coherent, periodic multilayer of rock-salt-type MgO and ZnO with layers parallel to (111), 3 and 1 cation planes in turn, stress-free; r²SCAN+rVV10 (remark: not checked against measurements); energy relative to 0.75 rock-salt MgO + 0.25 wurtzite ZnO: 38.0 meV per formula unit